HSE06 (relaxed in HSE06) gives the molecular O2 interstitial defect in a-InGaZnO4 cooled at a rate of 270 K ps⁻¹ (remark: a learned potential made the glass; not checked against measurements; it may sooner change its charge at most sites; a lower hop is often missed; one hop doesn't show how mobile it is) a standard deviation across sites next to voids of the minimum single-jump diffusion barrier of O2 (q = 0) of 1.49 eV.
HSE06 gives interstitial N2 in a-InGaZnO with In:Ga:Zn = 5:1:3 (remark: a learned potential made the glass; not checked against measurements; a lower hop is often missed; one hop doesn't show how mobile it is) a standard deviation across sites next to voids of the minimum single-jump diffusion barrier of N2 (q = 0) of 0.82 eV.
HSE06 predicts that interstitial N2 in a-InGaZnO with In:Ga:Zn = 1:1:2 (remark: a learned potential made the glass; not checked against measurements; a lower hop is often missed; one hop doesn't show how mobile it is) has a standard deviation across sites next to voids of the minimum single-jump diffusion barrier of N2 (q = 0) of 0.63 eV.
HSE06 predicts that interstitial N2 in amorphous In-Zn-O (In:Zn = 1:3) (remark: a learned potential made the glass; not checked against measurements; a lower hop is often missed; one hop doesn't show how mobile it is; the sites that gave a value needn't be typical) has a standard deviation across sites next to voids of the minimum single-jump diffusion barrier of N2 (q = 0) of 0.37 eV.
HSE06 gives an interstitial O2 molecule in amorphous Ga-Zn oxide (Ga:Zn = 1:5) (remark: a learned potential made the glass; not checked against measurements; it may sooner change its charge at most sites; a lower hop is often missed; one hop doesn't show how mobile it is) a standard deviation across sites next to voids of the minimum single-jump diffusion barrier of O2 (q = 0) of 0.48 eV.